| formula | system | functional | remark | result |
|---|---|---|---|---|
| reaction cyclo[C(CH2CH3)(Si)CHCHCHCH]* → (EtCp)* + Si* on Si-terminated IrSi(011) (axes b < a < c) | - | harmonic transition-state theory on rev-vdW-DF2 | this method missed its lab check on barriers | log10 of the forward rate coefficient in s⁻¹ at 200 °C 8.4; log10 of the forward rate coefficient in s⁻¹ at 300 °C 9.3; log10 of the forward rate coefficient in s⁻¹ at 400 °C 9.9; log10 of the reverse rate constant in s⁻¹ at 300 °C, per site at unit coverages 7.6 |
| reaction Sc(N(CH3)2)2* + H* → Sc(N(CH3)2)* + HN(CH3)2* on Al/Sc-terminated Al3Sc(111) | - | harmonic transition-state theory on r2SCAN+rVV10//rev-vdW-DF2 | the same calculation in rev-vdW-DF2 missed its lab check on barriers; the saddle is only one stage's, and another may be higher; DFT didn't follow the whole path | log10 of the site-normalized forward rate constant in s⁻¹ at unit coverages, 200 °C -0.5; log10 of the site-normalized forward rate constant in s⁻¹ at unit coverages, 300 °C 2.2; log10 of the site-normalized forward rate constant in s⁻¹ at unit coverages, 400 °C 4.0; log10 of the reverse rate constant in s⁻¹ at 300 °C, per site at unit coverages 9.8 |
| the reaction PhEt* + O* → cyclo[C(CHCH3)CHCHCHCHCH]* + OH* on Ru(10-11) | PhEt: ethylbenzene | harmonic transition-state theory on rev-vdW-DF2 | this method missed its lab check on barriers | log10 of the site-normalized forward rate constant in s⁻¹ at unit coverages, 200 °C 0.7; log10 of the site-normalized forward rate constant in s⁻¹ at unit coverages, 300 °C 2.9; log10 of the site-normalized forward rate constant in s⁻¹ at unit coverages, 400 °C 4.5; log10 of the reverse rate constant in s⁻¹ at 300 °C, per site at unit coverages 2.5 |
| the reaction Ti(CH3CH(CH3)O)(CH3C(CH3)O)* → Ti(CH3CH(CH3)O)* + CH3C(CH3)O* on Si-terminated C49-TiSi2(021) (axes a < c < b) | - | harmonic transition-state theory on optB88-vdW//rev-vdW-DF2 | the same calculation in rev-vdW-DF2 missed its lab check on barriers; the surface itself rearranges | log10 of the forward rate coefficient in s⁻¹ at 200 °C 1.7; log10 of the forward rate coefficient in s⁻¹ at 300 °C 3.7; log10 of the forward rate coefficient in s⁻¹ at 400 °C 5.0; log10 of the reverse rate constant in s⁻¹ at 300 °C, per site at unit coverages 8.8 |
| the reaction Rh(CH3)(PF3)2* + H* → Rh(PF3)2* + CH4* on Al/Rh-terminated RhAl(110) | - | harmonic transition-state theory on r2SCAN+rVV10//rev-vdW-DF2 | the same calculation in rev-vdW-DF2 missed its lab check on barriers | log10 of the site-normalized forward rate constant in s⁻¹ at unit coverages, 200 °C 7.7; log10 of the site-normalized forward rate constant in s⁻¹ at unit coverages, 300 °C 8.7; log10 of the site-normalized forward rate constant in s⁻¹ at unit coverages, 400 °C 9.4; log10 of the reverse rate constant in s⁻¹ at 300 °C, per site at unit coverages 0.6 |
| the reaction SiCl3F* → SiCl3* + F* on Si-terminated TaSi2(10-12) | - | harmonic transition-state theory on RPBE//rev-vdW-DF2 | the saddle is mainly another motion than the bond's breaking; the reactant is unbound in this method, so this means little | log10 of the forward rate coefficient in s⁻¹ at 200 °C 2.8; log10 of the forward rate coefficient in s⁻¹ at 300 °C 4.4; log10 of the forward rate coefficient in s⁻¹ at 400 °C 5.5 |
| the reaction SiH3F* → SiH2F* + H* on Ni-terminated δ-Ni2Si(100) (axes b < a < c) | - | harmonic transition-state theory on r2SCAN+rVV10//rev-vdW-DF2 | the same calculation in rev-vdW-DF2 missed its lab check on barriers; it probably has a faster way to split | log10 of the forward rate coefficient in s⁻¹ at 200 °C 11.1; log10 of the forward rate coefficient in s⁻¹ at 300 °C 11.5; log10 of the forward rate coefficient in s⁻¹ at 400 °C 11.8; log10 of the reverse rate constant in s⁻¹ at 300 °C, per site at unit coverages 7.4; reactive sticking coefficient at 300 °C (log10) 0.0 |
| surface reaction HCOOH_ads → HCO_ads + OH_ads on Mo(110) with a Cl precoverage of 5.3 × 10¹⁴ atoms/cm² | 1.12 nm² cell | harmonic transition-state theory on RPBE//rev-vdW-DF2 | the layer rearranges into a higher form than its reference, and a lower one may exist | log10 of the forward rate coefficient in s⁻¹ at 200 °C 10.5; log10 of the forward rate coefficient in s⁻¹ at 300 °C 11.0; log10 of the forward rate coefficient in s⁻¹ at 400 °C 11.3; log10 of the reverse rate constant in s⁻¹ at 300 °C, per site at unit coverages -0.1 |
| isomerization of cyclic CCHCHCHCH(ads) to CHCHCHCHC(ads) over N/Ti-terminated TiN (100) | - | harmonic transition-state theory on RPBE//rev-vdW-DF2 | - | log10 of the forward rate coefficient in s⁻¹ at 200 °C -8.2; log10 of the forward rate coefficient in s⁻¹ at 300 °C -4.5; log10 of the forward rate coefficient in s⁻¹ at 400 °C -2.0; log10(k_rev/s⁻¹) at 300 °C 8.2 |
| the reaction C2H2* → 2 CH* on Rh(111) precovered with 23.8 B per nm² | 1.01 nm² cell | harmonic transition-state theory on optB88-vdW//rev-vdW-DF2 | the same calculation in rev-vdW-DF2 missed its lab check on clean surfaces' barriers; the surface itself rearranges; the layer rearranges into a lower form than its reference; the layer has a lower arrangement that the search missed; counts from the reactant's rearranged layer; the top may be too high, as its layer is in a higher form than the reactant's | log10 of the forward rate coefficient in s⁻¹ at 200 °C 1.9; log10 of the forward rate coefficient in s⁻¹ at 300 °C 3.8; log10 of the forward rate coefficient in s⁻¹ at 400 °C 5.1; log10 of the reverse rate constant in s⁻¹ at 300 °C, per site at unit coverages 4.6 |
| reaction Cu(cyclo[CCH2CH2CHCHCH2CH2CH])* → Cu* + cyclo[CCH2CH2CHCHCH2CH2CH]* on Al-terminated θ-CuAl2(001) | - | harmonic transition-state theory on r2SCAN+rVV10//rev-vdW-DF2 | the same calculation in rev-vdW-DF2 missed its lab check on barriers; the surface itself rearranges; the saddle has no imaginary mode on a rigid slab | log10 of the forward rate coefficient in s⁻¹ at 200 °C 5.9; log10 of the forward rate coefficient in s⁻¹ at 300 °C 7.2; log10 of the forward rate coefficient in s⁻¹ at 400 °C 8.0; log10 of the reverse rate constant in s⁻¹ at 300 °C, per site at unit coverages 6.7 |
| reaction Co(Cp)* + H* → Co* + CpH* on Co(0001) | - | harmonic transition-state theory on RPBE//rev-vdW-DF2 | only an estimate, as no saddle converged | log10 of the site-normalized forward rate constant in s⁻¹ at unit coverages, 200 °C -9.2; log10 of the site-normalized forward rate constant in s⁻¹ at unit coverages, 300 °C -5.5; log10 of the site-normalized forward rate constant in s⁻¹ at unit coverages, 400 °C -2.9; log10 of the reverse rate constant in s⁻¹ at 300 °C, per site at unit coverages 6.1 |
| reaction iPr-dad* → CH3CH(CH3)NCHCHNC(CH3)CH3* + H* on Al/Co-terminated CoAl(110) | iPr-dad: 1,4-diisopropyl-1,4-diazabutadiene | harmonic transition-state theory on RPBE//rev-vdW-DF2 | - | log10 of the forward rate coefficient in s⁻¹ at 200 °C 5.2; log10 of the forward rate coefficient in s⁻¹ at 300 °C 6.5; log10 of the forward rate coefficient in s⁻¹ at 400 °C 7.4; log10 of the reverse rate constant in s⁻¹ at 300 °C, per site at unit coverages 5.8; reactive sticking coefficient at 300 °C (log10) -5.7 |
| Hf(HI)(NH)* dissociation into Hf(NH)* and HI* on the Hf/N-terminated HfN(100) surface | - | harmonic transition-state theory on r2SCAN+rVV10//rev-vdW-DF2 | the same calculation in rev-vdW-DF2 missed its lab check on barriers; the program warned about an electronic state; freeing the products takes more than this barrier; a reactant or product has no intact minimum; further bonds break past the saddle | log10 of the forward rate coefficient in s⁻¹ at 200 °C 6.1; log10 of the forward rate coefficient in s⁻¹ at 300 °C 7.3; log10 of the forward rate coefficient in s⁻¹ at 400 °C 8.0 |
| loss of one F atom from adsorbed AlF3 to the Al/Ni-terminated NiAl(110) surface, leaving AlF2* and F* | - | harmonic transition-state theory on rev-vdW-DF2 | this method missed its lab check on barriers; no saddle was found on the path | log10 of the forward rate coefficient in s⁻¹ at 200 °C 6.7; log10 of the forward rate coefficient in s⁻¹ at 300 °C 8.1; log10 of the forward rate coefficient in s⁻¹ at 400 °C 9.0; log10 of the reverse rate constant in s⁻¹ at 300 °C, per site at unit coverages 13.1; reactive sticking coefficient at 300 °C (log10) 0.0 |
| CH3CH2CH2CH3(ads) → CH3CH2CH2CH2(ads) + H(ads) on Si-terminated NbSi2(10-12) | - | harmonic transition-state theory on RPBE//rev-vdW-DF2 | the surface itself rearranges; the reactant is unbound in this method, so this means little | log10 of the forward rate coefficient in s⁻¹ at 200 °C -2.3; log10 of the forward rate coefficient in s⁻¹ at 300 °C 0.1; log10 of the forward rate coefficient in s⁻¹ at 400 °C 1.8 |
| the reaction Al(N(CH3)2)3Cl* → Al(N(CH3)2)2Cl* + N(CH3)2* on Al-terminated Al3Ta(110) | - | harmonic transition-state theory on rev-vdW-DF2 | this method missed its lab check on barriers; the barrier may be too low, as DFT didn't follow the whole path | log10 of the forward rate coefficient in s⁻¹ at 200 °C 10.2; log10 of the forward rate coefficient in s⁻¹ at 300 °C 10.7; log10 of the forward rate coefficient in s⁻¹ at 400 °C 11.0; log10 of the reverse rate constant in s⁻¹ at 300 °C, per site at unit coverages 1.1 |
| surface reaction MoOBr4(ads) → MoBr4(ads) + O(ads) on the Mo/N-terminated (001) plane of β-Mo2N | - | harmonic transition-state theory on rev-vdW-DF2 | this method missed its lab check on barriers; the path may rise further; a much lower path may exist; only an estimate, as no saddle converged; further bonds break past the saddle | log10 of the forward rate coefficient in s⁻¹ at 200 °C -3.6; log10 of the forward rate coefficient in s⁻¹ at 300 °C -0.7; log10 of the forward rate coefficient in s⁻¹ at 400 °C 1.3; log10 of the reverse rate constant in s⁻¹ at 300 °C, per site at unit coverages -3.6; reactive sticking coefficient at 300 °C (log10) 0.0 |
| the reaction W(CO)6* → W(CO)5* + CO* on W(110) | - | harmonic transition-state theory on rev-vdW-DF2 | this method missed its lab check on barriers; the path may rise further; only an estimate, as no saddle converged | log10 of the forward rate coefficient in s⁻¹ at 200 °C 7.8; log10 of the forward rate coefficient in s⁻¹ at 300 °C 8.4; log10 of the forward rate coefficient in s⁻¹ at 400 °C 8.9; log10 of the reverse rate constant in s⁻¹ at 300 °C, per site at unit coverages -40.9; reactive sticking coefficient at 300 °C (log10) -5.6 |
| dissociation of adsorbed COOH into adsorbed CO2 and an adsorbed H atom on Al-terminated γ-TiAl(110) | - | harmonic transition-state theory on r2SCAN+rVV10//rev-vdW-DF2 | the same calculation in rev-vdW-DF2 missed its lab check on barriers; the slab's lower magnetic state isn't used | log10 of the forward rate coefficient in s⁻¹ at 200 °C 6.7; log10 of the forward rate coefficient in s⁻¹ at 300 °C 7.8; log10 of the forward rate coefficient in s⁻¹ at 400 °C 8.6; log10 of the reverse rate constant in s⁻¹ at 300 °C, per site at unit coverages -2.4 |
| CH2C(C)C* → CHC(C)C* + H* on Ni(111) | - | harmonic transition-state theory on rev-vdW-DF2 | this method missed its lab check on barriers | log10 of the forward rate coefficient in s⁻¹ at 200 °C 4.1; log10 of the forward rate coefficient in s⁻¹ at 300 °C 5.6; log10 of the forward rate coefficient in s⁻¹ at 400 °C 6.7; log10 of the reverse rate constant in s⁻¹ at 300 °C, per site at unit coverages 8.6 |
| surface step MoI2* + H* ⟶ MoI* + HI* on tetragonal MoSi2(112) terminated by Si | - | harmonic transition-state theory on r2SCAN+rVV10//rev-vdW-DF2 | the same calculation in rev-vdW-DF2 missed its lab check on barriers; the saddle has no imaginary mode on a rigid slab | log10 of the site-normalized forward rate constant in s⁻¹ at unit coverages, 200 °C -9.9; log10 of the site-normalized forward rate constant in s⁻¹ at unit coverages, 300 °C -5.9; log10 of the site-normalized forward rate constant in s⁻¹ at unit coverages, 400 °C -3.1; log10 of the reverse rate constant in s⁻¹ at 300 °C, per site at unit coverages 12.2 |
| cleavage of one H atom from adsorbed CH3CHNCH3 to form CH3CNCH3* and H* on the Sc/Si termination of ScSi(010) (axes chosen so that c < a < b) | - | harmonic transition-state theory on r2SCAN+rVV10//rev-vdW-DF2 | the same calculation in rev-vdW-DF2 missed its lab check on barriers; the program warned about an electronic state | log10 of the forward rate coefficient in s⁻¹ at 200 °C 7.0; log10 of the forward rate coefficient in s⁻¹ at 300 °C 8.1; log10 of the forward rate coefficient in s⁻¹ at 400 °C 8.9; log10 of the reverse rate constant in s⁻¹ at 300 °C, per site at unit coverages 6.4; reactive sticking coefficient at 300 °C (log10) 0.0 |
| the reaction Ru(Me-amd)2* → Ru(CH3NC(CH3)NCH2)(Me-amd)* + H* on Al-terminated RuAl(100) | Me-amd: N,N'-dimethylacetamidinate | harmonic transition-state theory on r2SCAN+rVV10//rev-vdW-DF2 | the same calculation in rev-vdW-DF2 missed its lab check on barriers; the barrier may be too low, as DFT didn't follow the whole path | log10 of the forward rate coefficient in s⁻¹ at 200 °C -5.5; log10 of the forward rate coefficient in s⁻¹ at 300 °C -2.4; log10 of the forward rate coefficient in s⁻¹ at 400 °C -0.3; log10 of the reverse rate constant in s⁻¹ at 300 °C, per site at unit coverages -2.3 |